First-principles data

HSE06 hybrid DFT gives interstitial Ta in monoclinic HfO2 (P21/c) (charge +2, spin 1/2, about C1 symmetry, nucleus: O with 4 Hf at 2.15 to 2.46 Å, 1 Ta at 2.39 Å and 1 O at 2.41 Å, 2.39 Å from the atom with the most spin) an isotropic hyperfine parameter a for ¹⁷O of -11.3 MHz, a ¹⁷O anisotropic hfi parameter (A∥ − a)/2 of -0.84 MHz, an oxygen-17 quadrupole coupling constant (QCC) of -2.91 MHz, an electric field gradient asymmetry parameter of 0.35, a Voronoi spin population of the atom of 0.011 electrons and an atomic s spin population ρs (PAW sphere) of 0.001 electrons.
HSE06 hybrid DFT gives Se on O's site in α-quartz SiO2 (P3221) (charge -1, spin 1/2, about C1 symmetry, nucleus: O with 2 Si at 1.61 to 1.62 Å, 4.97 Å from the atom with the most spin) (remark: this charge is never the stable one) an isotropic hyperfine parameter a for ¹⁷O of -12.8 MHz, a ¹⁷O anisotropic hfi parameter (A∥ − a)/2 of -1.21 MHz, an oxygen-17 quadrupole coupling constant (QCC) of -5.83 MHz, an electric field gradient asymmetry parameter of 0.26, a Voronoi spin population of the atom of 0.017 electrons and an atomic s spin population ρs (PAW sphere) of 0.001 electrons.